We ran B3LYP-D4/C-PCM with no outer waters on C$_4$H$_5$NO$_2$ in aqueous solution (singlet, protonated at amide N; ligand, in any protonation state: succinimidate) and found that its length of the N–H bond to the most positive H atom is 1.021 Å and its zero-point vibrational energy is 239.9 kJ/mol.

When [Ag(NH$_3$)$_4$]⁺ in aqueous solution (singlet, tetrahedral structure) is calculated with B3LYP-D4/C-PCM with no outer waters, the length of the N–H bond to the most positive H atom is 1.022 Å, the zero-point vibrational energy is 383.3 kJ/mol, the harmonic Ag–ligand symmetric stretching frequency is 262 cm-1 and the coordination number of the Ag center is 4.